Calculated properties

SnO(001) covered by AlGaAs<sub>2</sub>(100) [zincblende (110)] was studied in r2SCAN+rVV10, where its work of interfacial separation equals 0.515 J/m², its closest atomic contact across the interface equals 2.77 Å and its interface dipole equals 0.809 eV. a film of MgSe<sub>2</sub>(110) on Cu<sub>2</sub>SiS<sub>3</sub>(010) was studied in r2SCAN+rVV10 with HSE06 band edges, where its valence-band edge of the film above that of the substrate equals -0.408 eV and its conduction-band edge of the film above that of the substrate equals -0.248 eV. Within r2SCAN+rVV10 with HSE06 band edges, a film of ZnSe(100) on LaSF(001) is found to have a valence-band edge of the film above that of the substrate of 1.43 eV and a conduction-band edge of the film above that of the substrate of 1.42 eV. MgCN2 in R-3m was studied in r2SCAN, where its modulus of rigidity equals 31 GPa and its modulus of elasticity equals 85 GPa. the Ge(111)–NbGe<sub>2</sub> interface was studied in r2SCAN, where its interfacial energy per unit area (γ<sub>int</sub>) equals 1.48 J/m². Pt<sub>3</sub>Mo on top of amorphous HfO<sub>2</sub> was studied in r2SCAN (remark: a learned potential made the glass; this method failed a lab check: effective work function on HfO₂), where its Φ<sub>m</sub>,eff equals 4.72 eV. Nb(110) deposited on Li<sub>2</sub>CN<sub>2</sub>(101) was studied in r2SCAN+rVV10 with HSE06 band edges (remark: this method failed a lab check: a barrier's change between two metals on one substrate), where its Schottky barrier to the conduction band equals 1.91 eV and its Schottky barrier to the valence band equals 3.01 eV. Within r2SCAN+rVV10, Cu<sub>3</sub>VSe<sub>4</sub>(100) covered by NbIr<sub>3</sub>(100) (remark: this method failed a lab check: work of separation) is found to have a work of interfacial separation of 2.07 J/m². Cu(111) covered by Ta<sub>2</sub>N(0001), lattice match 2 was studied in r2SCAN+rVV10, where its work of interfacial separation equals 4.40 J/m², its closest atomic contact across the interface equals 2.48 Å and its CPD equals 0.0113 eV. tetragonal ScCu<sub>2</sub> in I4/mmm was studied in r2SCAN, where its formation energy from the elements equals -0.24 eV/atom. Cu(100) covered by Rh(100) was studied in r2SCAN+rVV10, where its work of interfacial separation equals 3.95 J/m², its closest atomic contact across the interface equals 2.38 Å and its CPD equals 0.621 eV. Within r2SCAN+rVV10 with HSE06 band edges, a film of c-BN(110) on SrBi<sub>2</sub>O<sub>4</sub>(100) is found to have a valence-band edge of the film above that of the substrate of -0.203 eV and a conduction-band edge of the film above that of the substrate of 2.06 eV.